{"compound": "NiAl2", "space_group": "P-3m1", "method": "MEAM (force field)", "mean atomic volume [A^3/atom]": 14}